[r2SCAN] Ca2Ir2B (space group Immm, no. 71): density of states at the Fermi level with spin-orbit coupling = 0.26 per eV per atom, cohesive energy including spin-orbit coupling = 5.11 eV per atom
[r2SCAN] TaMo2B2 (space group P4/mbm, no. 127), neutral Ta-site vacancy, Ta-rich conditions: formation energy without structural relaxation = 2.03 eV, change in total magnetic moment = 0.0 μ_B
[r2SCAN with HSE06 band edges] diamond cubic Si, monovacancy, optimal growth conditions for forming the defect (remark: In silicon so small a cell misses the pairing of the vacancy's bonds, so +1 comes out stable, which it isn't, and in r2SCAN the levels were 0.4 eV off): E_f(q = +2, EF = E_VBM) = 3.71 eV, E_f(q = +1, EF = E_VBM) = 3.60 eV, E_f(q = 0, EF = E_VBM) = 4.10 eV, E_f(q = -1, EF = E_VBM) = 4.86 eV, E_f(q = -2, EF = E_VBM) = 6.05 eV, E_f(q = -3, EF = E_VBM) = 7.60 eV
[r2SCAN] theta-Al2O3, complex formed by O-site N and Al-site Mg: (+2/+1) thermodynamic transition level above the valence band edge = -0.34 eV, (+1/0) thermodynamic transition level above the valence band edge = 0.53 eV, (0/-1) thermodynamic transition level above the valence band edge = 0.98 eV, (-1/-2) thermodynamic transition level above the valence band edge = 2.65 eV
[r2SCAN with HSE06 band edges] 6H-SiC, Si-site Al, lattice site 2a (0 0 0), growth environment most favourable for its incorporation (remark: further charges may be stable): midgap formation energy = 0.72 eV
[r2SCAN] YIrGe2 (space group Immm, no. 71), (100) facet, YIrGe2-terminated, with YIrGe2 beneath: E_vac − EF = 4.31 eV
[r2SCAN] chalcopyrite InGaP2 (space group I-42d, no. 122), Ga/In site exchange, charge: 0: antisite pair formation energy (nearby sites) = 0.17 eV
[HSE06] Ag2AlBS4 (space group I-4, no. 82), interstitial H: (+1/-1) thermodynamic transition level above the valence band edge = 1.50 eV, (+1/-1) thermodynamic transition level below the conduction band edge = 1.73 eV
[r2SCAN+rVV10 with HSE06 band edges] 2H-WSe2, W-site Pt: zero-phonon energy for hole capture at a centre of charge -1 = 0.80 eV, lattice relaxation energy for hole capture by the -1 charge state = 0.08 eV, Eem (radiative h⁺ capture, initial charge -1) = 0.72 eV, full width at half maximum of the emission band at 300 K for hole capture at charge -1 = 0.15 eV
[r2SCAN with HSE06 band edges] wurtzite GaN, Ga-site Cd: unpaired-spin count for q = 0 = 1, unpaired-spin count for q = -1 = 0.00
[r2SCAN] Zr3.75Ti1.25Si3 (space group P6_3/mcm, no. 193), randomly substituted solid solution: ΔEf = -0.82 eV per atom
[r2SCAN+rVV10] In5Bi2Te (space group Cm, no. 8), (001) facet, terminated by half a plane of In, with 2 Bi beneath: E_vac − EF = 4.05 eV
[r2SCAN with HSE06 band edges] PbFCl-type SrClF, Cl-site vacancy, optimal growth conditions for forming the defect: E_f(q = +1, EF = E_VBM) = -5.03 eV, E_f(q = 0, EF = E_VBM) = 0.50 eV, E_f(q = -1, EF = E_VBM) = 7.10 eV
[r2SCAN+rVV10] CrGeSe3 (space group P2_1/m, no. 11): magnetic moment per atom = 0.00 μB/atom
[r2SCAN] Cr3Si-type Nb3Si, (211) facet, Nb-terminated, with NbSi beneath: surface energy = 2.11 J/m2
[r2SCAN] ErCo2Si2 (space group I4/mmm), (001) surface, ending in Er over Si: E_vac − EF = 2.96 eV
[r2SCAN] brookite (TiO2), O/Ti site exchange, charge: 0 (remark: ends as another defect, in which an exchanged atom lies far from the site that it was given): antisite pair formation energy (nearby sites) = 11.12 eV
[r2SCAN+rVV10] Na2Pb2O3 (space group C2/m, no. 12): ionisation energy of the monolayer = 5.10 eV, 1L electron affinity = 1.99 eV, monolayer thickness excluding van der Waals radii = 4.04 Å, interlayer distance in the bulk crystal = 6.61 Å, shortest interatomic distance between layers = 3.31 Å
[HSE06] orthorhombic-I ZrO2, O-site N, 8c (0.0, 0.02, 0.74) (remark: further charges may be stable): (+3/+1) thermodynamic transition level above the valence band edge = 1.75 eV, (+3/+1) thermodynamic transition level below the conduction band edge = 3.63 eV, (+1/-1) thermodynamic transition level above the valence band edge = 1.77 eV, (+1/-1) thermodynamic transition level below the conduction band edge = 3.61 eV
[HSE06] alpha-quartz SiO2, complex formed by O-site S and O-site N (remark: the host may rearrange around N_O–S_O(+3); N_O–S_O(+3) may not be converged; another spin is within 0.1 eV): net magnetic moment of the defect with charge +3 = 2 μ_B
[r2SCAN+rVV10 with HSE06 band edges] Mg4ZnSe5 (space group R3m, no. 160), Mg-site Li, Wyck. 3a, frac. coords. 0 0 0.2 (remark: further charges may be stable): (0/-1) thermodynamic transition level above the valence band edge = 0.80 eV, (0/-1) thermodynamic transition level below the conduction band edge = 2.25 eV
[r2SCAN+rVV10] TaIrSe4 (space group Pmn2_1, no. 31): ΔEf = -0.75 eV per atom
[r2SCAN+rVV10 with HSE06 band edges] zinc-blende InP (space group F-43m), S on P's site, in the growth that favours it most (remark: further charges may be stable): E_f(q = +1, EF = E_VBM) = -0.72 eV, E_f(q = 0, EF = E_VBM) = 0.69 eV
[r2SCAN] NpMn2Si2 (space group I4/mmm, no. 139): nearest-neighbour spacing d(Si–Si) = 2.37 Å, minimum Mn–Si interatomic distance = 2.47 Å, minimum Np–Si interatomic distance = 3.09 Å
[r2SCAN with HSE06 band edges] cubic double perovskite Ba2ScTaO6, Ba-site vacancy, optimal growth conditions for forming the defect (remark: further charges may be stable): E_f(q = +2, EF = E_VBM) = 3.92 eV, E_f(q = 0, EF = E_VBM) = 4.46 eV, E_f(q = -1, EF = E_VBM) = 4.52 eV, E_f(q = -2, EF = E_VBM) = 5.09 eV
[r2SCAN+rVV10 with HSE06 band edges] Cu2BeSiTe4 (space group I-42m, no. 121), Cu-site Mg, optimal growth conditions for forming the defect (remark: further charges may be stable): E_f(q = +1, EF = E_VBM) = 0.64 eV
[HSE06] Ag3F8 (space group P2_1/c, no. 14), (010) facet, F-terminated, with Ag and F beneath, from the bulk band edges: CBM depth below vacuum = 8.56 eV
[r2SCAN] TiNb5C4 (space group C2/m, no. 12), (100) facet, Nb2C-terminated, with TiNbC2 beneath: E_vac − EF = 4.21 eV
[HSE06] monoclinic HfO2, complex formed by interstitial H and an O-site vacancy (remark: the atom fills the vacancy): pair binding energy for (V_O-H_i)• from V_O× + H_i• (positive if bound) = 2.89 eV
[r2SCAN+rVV10] InSCl (space group P2_1/c, no. 14): ΔEf = -1.08 eV per atom
[HSE06] MgZnSe2 (space group P-4m2, no. 115), Se-site vacancy: (+2/0) thermodynamic transition level above the valence band edge = 1.69 eV, (+2/0) thermodynamic transition level below the conduction band edge = 1.25 eV, (0/-1) thermodynamic transition level above the valence band edge = 2.88 eV, (0/-1) thermodynamic transition level below the conduction band edge = 0.06 eV
[r2SCAN with HSE06 band edges] monoclinic GaAlO3 (space group C2/m), Al vacancy, in the growth that favours it most: midgap formation energy = 4.40 eV